DFT results

A neutral vacant zinc site (Va_Zn) (site 3 of 4) in trigonal HfTi3Zn8 intermetallic [P3m1] (36-site supercell) was studied in vdW-DF2, where its density of states within about 0.4 eV of the Fermi energy equals 0.787 states/eV per atom, its spin polarization near the Fermi level equals -7.39 %, its cell spin magnetic moment equals 13.43 μ_B and its highest spin moment of any atom equals 0.992 μ_B.
Within DFT-HSE06, trigonal SrCaZn2Si2 (strontium calcium zinc silicide) [P-3m1] is found to have a computed bandgap of 0.0 eV.
Within DFT-r2SCAN, the (100) face of tetragonal Ti2NbZn intermetallic [I4/mmm] (3.9 Å thick film) is found to have an E_surf of 1.9 J m-2.
Within DFT-r2SCAN, an arsenic-on-nitrogen substitution (As_N) (site 3 of 3) in orthorhombic Mg3MoN4 (magnesium molybdenum nitride) [Pmn21] (1 out of 16) is found to have a lattice constant a of 6.838 Å, a b-axis lattice constant of 5.911 Å, a c-axis length of 5.289 Å, an average distance from the impurity site to the 4 nearest atoms of 2.452 Å and a relative change in volume per atom of 4.771 %.
Within DFT-PBEsol, the (001) face of orthorhombic NaCuF3 (sodium copper trifluoride) [Pnma] (5.4 Å thick film) is found to have a highest spin moment of any atom of 0.560 μ_B.
a hexagonal SnTi3(10-10) slab (15.2 Å thick film) was studied in DFT-HSE06, where its computed bandgap equals 0.0 eV.
Within DFT (LDA), the (100) face of tetragonal CsKS (cesium potassium sulfide) [P4/nmm] (10.1 Å thick film) is found to have an electron affinity (EA) of 1.5 eV.
Within TPSS, a neutral titanium-on-tantalum antisite (Ti_Ta) (site 1 of 2) in rhombohedral TiTa2NbC3 (titanium tantalum niobium carbide) [R3m] (28-atom host supercell, chemical potentials taken from the elemental phases) (remark: doubtful: it includes the strain energy of another functional's geometry) is found to have a defect formation energy of -0.6 eV.
Within DFT-PBEsol, a neutral Ge-on-Al antisite in Y2FeAl4Ge2 [I4/mmm] (36-atom cell, from the pure elements) is found to have a defect formation energy of 0.1 eV.
Within DFT-PBEsol, cubic ZrAuZn2 intermetallic [Fm-3m] is found to have an atomic volume of 16 Å³ per atom.
A sulfur-on-chlorine substitution (S_Cl) in rhombohedral Rb2AgCrCl6 (rubidium silver chromium chloride) [R-3] (1 out of 18) was studied in DFT-r2SCAN (remark: doubtful), where its lattice constant a equals 7.089 Å, its c-axis length equals 17.57 Å, its average distance from the impurity site to the 2 nearest atoms equals 2.337 Å and its relative change in volume per atom equals 0.082 %.
monoclinic CaTa2O6 (calcium metatantalate) [C2/m] was studied in DFT-HSE06, where its computed maximum gap around the Fermi energy equals 5.869 eV and its computed occupied-unoccupied gap equals 5.869 eV. Experimentally, CaTa2O6 (phase not stated) has a band gap of 4.0 eV.
Within DFT-HSE06, the (101) face of tetragonal Fe2Ni3Cu intermetallic [P4/mmm] (12.1 Å thick film) is found to have a workfunction of 4.1 eV.
A (0001)-oriented slab of Ta5Mo2 intermetallic (roughly 13 Å in thickness, a {111} face of the cubic parent, outermost tantalum substituted with niobium) was studied in DFT-PBEsol, where its workfunction equals 3.6 eV.
The (100) face of tetragonal LaNiCuSi2 (lanthanum nickel copper silicide) [I-4m2] (8.2 Å thick film) was studied in DFT-HSE06, where its workfunction equals 3.9 eV.
Within rVV10, a nanosheet of monoclinic S4TeZr [P2/m] (thickness of 4 layers) is found to have a cleavage energy E_cl of 0.4 J m-2.
Within DFT-HSE06, a rhombohedral AsGa4InSb4(11-20) slab [R3m] (4.3 Å thick film) is found to have an electron affinity (EA) of 3.6 eV.
Within SevenNet-0 (machine-learned potential), a neutral vacant palladium site (Va_Pd) (site 2 of 5) in tetragonal ScPd14Zn intermetallic [P4/mmm] (32-atom host supercell, chemical potentials taken from the elemental phases) is found to have a defect formation energy of 0.9 eV.
Within r2SCAN-L, tetragonal Hf2NbSb (hafnium niobium antimonide) [P4/mmm] (remark: doubtful: it includes the strain energy of another functional's geometry) is found to have an E_form of -0.3 eV/atom.
Within DFT-HSE06, a neutral phosphorus-on-aluminum antisite (P_Al) (3-fold site) in rhombohedral Al2B2P3Sb [R3m] (32-atom host supercell, chemical potentials taken from the elemental phases) (remark: doubtful: it includes the strain energy of another functional's geometry) is found to have a defect formation energy of 3.0 eV.
The (010) surface of PdZn5 [Amm2] (7.0 Å film) was studied in DFT-HSE06, where its density of states within about 0.2 eV of the Fermi energy equals 0.270 states/eV per atom.
an arsenopyrite-type AsFeTe(100) slab (11.2 Å thick film) was studied in N12-SX, where its computed bandgap equals 1.4 eV.
triclinic Tl5In3Zr2Te8 (thallium indium zirconium telluride) [P1] was studied in DFT-r2SCAN, where its atomic volume equals 34 Å³ per atom.
The (110) face of monoclinic YMoN3 (yttrium molybdenum nitride) [P21/m] (8.9 Å thick film) was studied in DFT (LDA) (remark: doubtful: it includes the strain energy of another functional's geometry), where its E_surf equals 1.2 J m-2.